{"compound": "S-deficient monolayer MoS₂ lacking one in 16 of the top-layer S atoms", "system": "etch step XeF2(g) → F (held as an anion, near the surface but with no covalent bond to it) + F (on 3 Mo) + Xe (near the surface, with no covalent bond to it) (XeF2 breaking its Xe-F bond), lateral cell size: 1.40 nm²", "method": "HSE06-D3(BJ)//r2SCAN+rVV10", "remark": "its k-points omit Γ, so the gap may be too wide", "theoretical gap of the thin slab with its surface states (before the step) [eV]": 1.68, "highest occupied level of the slab (before the step, relative to vacuum) [eV]": -6.29, "lowest unoccupied level of the slab (before the step, relative to vacuum) [eV]": -4.61}